Computed values

the aqueous equilibrium [Ru(C2O4)2(H2O)2]⁻ ⇌ [Ru(C2O4)2(OH)(H2O)]²⁻ + H⁺, ligand, in any protonation state: oxalate
functional: ωB97M-V/C-PCM//B3LYP-D4 with no outer waters and a literature proton hydration energy
remark: the same calculation in ωB97M-V/SMD missed its lab check
pKa value at 25 °C: 3.2